According to r²SCAN, a Zn atom (neighbours O at 1.92, 1.94, 1.95 and 2.25 Å; H at 1.78 Å; nearest metal Zn at 2.92 Å; 1.78 Å from the defect) at interstitial H (charge 0; as H on metal; nearest metals Zn at 1.8 Å, Zn at 1.8 Å, In at 2.7 Å, Ga at 2.9 Å and In at 3.1 Å) in low-density a-InGaZnO4 (ρ = 4.75 g/cm³) (remark: a learned potential made the glass; the structure isn't a minimum in HSE06; the isotropic part lacks core polarization; this form is never the stable one in HSE06) has an isotropic ⁶⁷Zn hyperfine coupling of -60.0 MHz, a principal ⁶⁷Zn hyperfine value (smallest in size) of -49.8 MHz, a principal ⁶⁷Zn hyperfine value (middle in size) of -51.8 MHz and a principal ⁶⁷Zn hyperfine value (largest in size) of -78.5 MHz.